First-principles data

Ta4Nb3 in P6/mmm, (0001) in-plane biaxial strain of -2.4% by MACE-MPA-0 (machine-learned potential) → volume 18.4 Å³ per atom
Al6P5As in C222, external pressure of 1 GPa by PET-OMAD-S (machine-learned potential) → mean lattice thermal conductivity at 300 K 38.39 W/(m K), mean lattice thermal conductivity at 300 K with a single isotope of each element 38.39 W/(m K)
PtCl3I in C2/m, (001) in-plane biaxial strain of +2.4% by HSE06+D3(BJ) → computed band gap 1.15 eV
Ti2Ni3Al in P4/mmm by DFT-PBEsol → formation energy -0.48 eV per atom
VSnO4 in I41md by DFT-PBEsol → Poisson's ratio (Hill average) 0.310, longitudinal speed of sound in a polycrystal 7.542 km/s, transverse speed of sound in a polycrystal 3.961 km/s, elastic Debye temperature 594.1 K
Ba5Au2O8 in I4/mmm by DFT (r2SCAN) (remark: without LO-TO splitting) → highest zone-center phonon frequency 558 cm⁻¹
Co3PtN in Pm-3m, (001) in-plane biaxial strain of -1% by DFT (r2SCAN) → net magnetic moment 1.11 μB per atom
MoTi2Al in Fm-3m, lattice fixed to that of MoMn2Al by DFT-PBEsol → density of states within about 0.2 eV of the Fermi level 0.686 states/eV per atom, mean Fermi velocity 3.638 10⁵ m/s